First-principles data

| Formula | Symmetry | Theory | net spin moment [μB per atom] |
|---|---|---|---|
| MgO | F-43m | hybrid DFT (HSE06) | 0.0 |